Calculated properties

low-density amorphous InGaZnO4 (5.24 g/cm³), Zn atom (bonded to 4 O; 3.40 Å from the defect) (the higher in coupling of 2 such) at interstitial H (charge -1; as a hydroxyl; nearest metals Zn at 2.4 Å, Zn at 2.4 Å, Ga at 2.7 Å, In at 3.0 Å and Zn at 3.4 Å); LAK on r²SCAN geometries (remark: such values missed their lab check; a learned potential made the glass; metals trap two of the electrons, and in HSE06 such forms are almost never as stable as charge +1; includes a lasting rearrangement of the glass); ⁶⁷Zn C_Q: 22.4 MHz